[SevenNet-l3i5 (machine-learned potential)] In3GaN2As2 [Cm]: G_VRH = 23.68 GPa, Hill Young's modulus EH = 63.90 GPa, ν_VRH = 0.349, Vickers hardness HV from an empirical formula = 3.576 GPa, longitudinal sound velocity vl (polycrystalline) = 4.113 km s⁻¹, polycrystalline transverse sound velocity = 1.979 km s⁻¹
[SG4] Hg2SiSe4 [I-42m], on the lattice of Hg2SiS4: G_VRH = 11.82 GPa, Hill Young's modulus EH = 32.95 GPa, elastic stiffness constant C11 = 72.65 GPa, elastic stiffness constant C12 = 33.78 GPa, elastic stiffness constant C13 = 48.69 GPa
[MACE-MPA-0 (machine-learned potential)] Sc4GeTe3 [#221]: G_VRH = 37.92 GPa, Hill Young's modulus EH = 94.40 GPa, elastic stiffness constant C11 = 150.6 GPa, elastic stiffness constant C12 = 17.17 GPa, elastic stiffness constant C44 = 25.49 GPa, ν_VRH = 0.245
[SevenNet-l3i5 (machine-learned potential)] Ca-Rh-Al compound Ca4RhAl3 [#25]: G_VRH = 15.62 GPa, Hill Young's modulus EH = 41.15 GPa, ν_VRH = 0.317, longitudinal sound velocity vl (polycrystalline) = 4.699 km s⁻¹, polycrystalline transverse sound velocity = 2.431 km s⁻¹, Debye temperature from elastic constants = 270.0 K
[PBEsol] RbYBiH (rubidium yttrium bismuth hydride) [#160], keeping the RbInBiH lattice: G_VRH = 6.41 GPa, Hill Young's modulus EH = 17.82 GPa, elastic stiffness constant C11 = 31.51 GPa, elastic stiffness constant C12 = 25.54 GPa, elastic stiffness constant C13 = 21.65 GPa
[PBEsol] Mn-Fe-Pt compound Mn3FePt4 [#123] (remark: not the ground state): G_VRH = 73.68 GPa, Hill Young's modulus EH = 194.2 GPa, elastic stiffness constant C11 = 284.6 GPa, elastic stiffness constant C12 = 59.19 GPa, elastic stiffness constant C13 = 175.9 GPa, elastic stiffness constant C33 = 270.0 GPa
[SevenNet-l3i5 (machine-learned potential)] BaPbCoGe2 (barium lead cobalt germanide) [#107]: G_VRH = 21.21 GPa, Hill Young's modulus EH = 56.98 GPa, elastic stiffness constant C11 = 94.12 GPa, elastic stiffness constant C12 = 44.90 GPa, elastic stiffness constant C13 = 44.93 GPa, elastic stiffness constant C33 = 88.22 GPa
[SevenNet-l3i5 (machine-learned potential)] La2YBiO4Te2 [#38]: G_VRH = 22.51 GPa, Hill Young's modulus EH = 60.13 GPa, ν_VRH = 0.336, longitudinal sound velocity vl (polycrystalline) = 3.630 km s⁻¹, polycrystalline transverse sound velocity = 1.805 km s⁻¹, Debye temperature from elastic constants = 216.8 K
[PET-OMat-S (machine-learned potential)] Ba3SrRh2O9 (barium strontium rhodium oxide) [#164]: G_VRH = 46.54 GPa, Hill Young's modulus EH = 117.7 GPa, elastic stiffness constant C11 = 143.7 GPa, elastic stiffness constant C12 = 61.46 GPa, elastic stiffness constant C13 = 49.80 GPa, elastic stiffness constant C33 = 141.7 GPa
[MACE-MPA-0 (machine-learned potential)] Zr3Pd4Sb2As2 [#121]: G_VRH = 22.96 GPa, Hill Young's modulus EH = 62.97 GPa, elastic stiffness constant C11 = 107.4 GPa, elastic stiffness constant C12 = 58.59 GPa, elastic stiffness constant C13 = 73.75 GPa, elastic stiffness constant C33 = 108.7 GPa
[PET-OMat-S (machine-learned potential)] SiGe7P16 [#148]: G_VRH = 49.63 GPa, Hill Young's modulus EH = 118.4 GPa, elastic stiffness constant C11 = 131.3 GPa, elastic stiffness constant C12 = 32.23 GPa, elastic stiffness constant C13 = 28.94 GPa, elastic stiffness constant C33 = 134.4 GPa
[rVV10] ZrSn2S6 (zirconium tin sulfide) [#148]: G_VRH = 17.84 GPa, Hill Young's modulus EH = 45.68 GPa, elastic stiffness constant C11 = 102.0 GPa, elastic stiffness constant C12 = 35.43 GPa, elastic stiffness constant C13 = 14.88 GPa
[SevenNet-l3i5+D3(BJ) (machine-learned potential)] Rb5RhSO2 [P4/mmm]: G_VRH = 8.76 GPa, Hill Young's modulus EH = 23.51 GPa, elastic stiffness constant C11 = 43.38 GPa, elastic stiffness constant C12 = 8.48 GPa, elastic stiffness constant C13 = 15.22 GPa, elastic stiffness constant C33 = 65.97 GPa
[r2SCAN] Hg5ZnS2Te4 [#156]: G_VRH = 14.39 GPa, Hill Young's modulus EH = 39.03 GPa, elastic stiffness constant C11 = 67.93 GPa, elastic stiffness constant C12 = 33.83 GPa, elastic stiffness constant C13 = 31.39 GPa, elastic stiffness constant C33 = 79.79 GPa
[PET-OMAD-S (machine-learned potential)] Ir-Pt-Al compound IrPt2Al4 [#12]: G_VRH = 49.17 GPa, Hill Young's modulus EH = 131.6 GPa, ν_VRH = 0.338, longitudinal sound velocity vl (polycrystalline) = 4.346 km s⁻¹, polycrystalline transverse sound velocity = 2.149 km s⁻¹, Debye temperature from elastic constants = 288.8 K
[PBEsol] Li2CaMgCl6 [R3]: G_VRH = 15.96 GPa, Hill Young's modulus EH = 41.28 GPa, elastic stiffness constant C11 = 53.46 GPa, elastic stiffness constant C12 = 23.15 GPa, elastic stiffness constant C13 = 22.57 GPa
[MACE-MPA-0 (machine-learned potential)] Hf-Cr-Al compound HfCrAl6 [#123]: G_VRH = 80.43 GPa, Hill Young's modulus EH = 197.2 GPa, elastic stiffness constant C11 = 178.7 GPa, elastic stiffness constant C12 = 101.2 GPa, elastic stiffness constant C13 = 71.50 GPa, elastic stiffness constant C33 = 237.2 GPa
[SevenNet-l3i5 (machine-learned potential)] WMoPt2 [Cmmm]: G_VRH = 91.69 GPa, Hill Young's modulus EH = 248.5 GPa, ν_VRH = 0.355, longitudinal sound velocity vl (polycrystalline) = 4.769 km s⁻¹, polycrystalline transverse sound velocity = 2.260 km s⁻¹, Debye temperature from elastic constants = 303.7 K
[PET-OMat-S (machine-learned potential)] CsNa2P (cesium sodium phosphide) [#59]: G_VRH = 7.88 GPa, Hill Young's modulus EH = 19.90 GPa, ν_VRH = 0.262, longitudinal sound velocity vl (polycrystalline) = 3.034 km s⁻¹, polycrystalline transverse sound velocity = 1.722 km s⁻¹, Debye temperature from elastic constants = 178.1 K
[PET-OMAD-S (machine-learned potential)] In6P4SbAs [#21]: G_VRH = 26.12 GPa, Hill Young's modulus EH = 68.04 GPa, ν_VRH = 0.303, Vickers hardness HV from an empirical formula = 3.944 GPa, longitudinal sound velocity vl (polycrystalline) = 4.242 km s⁻¹, polycrystalline transverse sound velocity = 2.257 km s⁻¹
[MACE-MPA-0 (machine-learned potential)] Mn-Pd compound MnPd2 [#63], keeping the MnFe2 lattice: G_VRH = 189.1 GPa, Hill Young's modulus EH = 518.6 GPa, ν_VRH = 0.371, longitudinal sound velocity vl (polycrystalline) = 8.030 km s⁻¹, polycrystalline transverse sound velocity = 3.631 km s⁻¹, Debye temperature from elastic constants = 559.6 K
[MACE-MPA-0 (machine-learned potential)] TiBi2ScO6 [R3], on the lattice of TiBi2FeO6: G_VRH = 44.64 GPa, Hill Young's modulus EH = 116.8 GPa, elastic stiffness constant C11 = 209.6 GPa, elastic stiffness constant C12 = 114.0 GPa, elastic stiffness constant C13 = 56.55 GPa, elastic stiffness constant C33 = 112.9 GPa
[MACE-MPA-0 (machine-learned potential)] LaNi4Ge (lanthanum nickel germanide) [#65]: G_VRH = 53.51 GPa, Hill Young's modulus EH = 141.5 GPa, ν_VRH = 0.322, longitudinal sound velocity vl (polycrystalline) = 4.950 km s⁻¹, polycrystalline transverse sound velocity = 2.537 km s⁻¹, Debye temperature from elastic constants = 344.2 K
[optB88-vdW] K-Zn-Bi compound KZnBi [#129]: G_VRH = 9.70 GPa, Hill Young's modulus EH = 25.34 GPa, elastic stiffness constant C11 = 36.00 GPa, elastic stiffness constant C12 = 18.16 GPa, elastic stiffness constant C13 = 14.17 GPa, elastic stiffness constant C33 = 32.07 GPa
[PET-OMat-S (machine-learned potential)] RuMo2SiN2 [#99]: G_VRH = 89.11 GPa, Hill Young's modulus EH = 239.8 GPa, elastic stiffness constant C11 = 512.0 GPa, elastic stiffness constant C12 = 239.8 GPa, elastic stiffness constant C13 = 134.0 GPa, elastic stiffness constant C33 = 358.6 GPa
[PET-OMat-S (machine-learned potential)] Fe3Zn [R-3m]: G_VRH = 79.48 GPa, Hill Young's modulus EH = 200.8 GPa, elastic stiffness constant C11 = 304.8 GPa, elastic stiffness constant C12 = 104.8 GPa, elastic stiffness constant C13 = 39.99 GPa, elastic stiffness constant C33 = 299.5 GPa
[SevenNet-l3i5 (machine-learned potential)] Sn2Pb3STe4 [#12]: G_VRH = 21.30 GPa, Hill Young's modulus EH = 54.04 GPa, ν_VRH = 0.269, longitudinal sound velocity vl (polycrystalline) = 3.065 km s⁻¹, polycrystalline transverse sound velocity = 1.723 km s⁻¹, Debye temperature from elastic constants = 179.0 K
[PET-MAD-S 1.6 (machine-learned potential)] RuB (ruthenium boride) [#71]: G_VRH = 183.2 GPa, Hill Young's modulus EH = 461.3 GPa, ν_VRH = 0.259, longitudinal sound velocity vl (polycrystalline) = 7.861 km s⁻¹, polycrystalline transverse sound velocity = 4.481 km s⁻¹, Debye temperature from elastic constants = 684.1 K
[r2SCAN] Hf2N2Se [#194]: G_VRH = 79.54 GPa, Hill Young's modulus EH = 207.0 GPa, elastic stiffness constant C11 = 290.1 GPa, elastic stiffness constant C12 = 154.0 GPa, elastic stiffness constant C13 = 99.14 GPa
[PET-OMAD-S (machine-learned potential)] CaCoGe (calcium cobalt germanide) [#12], pressure: 6 GPa: G_VRH = 36.33 GPa, Hill Young's modulus EH = 95.05 GPa, enthalpy with the P4/nmm phase taken as zero = 134.3 meV atom⁻¹, ν_VRH = 0.308, longitudinal sound velocity vl (polycrystalline) = 4.883 km s⁻¹, polycrystalline transverse sound velocity = 2.571 km s⁻¹
[PBEsol] CuAl3As2S2 [P-4m2], on the lattice of CuAl3As2Se2: G_VRH = 35.59 GPa, Hill Young's modulus EH = 87.58 GPa, elastic stiffness constant C11 = 114.4 GPa, elastic stiffness constant C12 = 15.14 GPa, elastic stiffness constant C13 = 36.07 GPa
[PBEsol] Y3TiN [Pm-3m]: G_VRH = 43.67 GPa, Hill Young's modulus EH = 111.9 GPa, elastic stiffness constant C11 = 134.8 GPa, elastic stiffness constant C12 = 60.31 GPa, elastic stiffness constant C44 = 48.59 GPa, ν_VRH = 0.281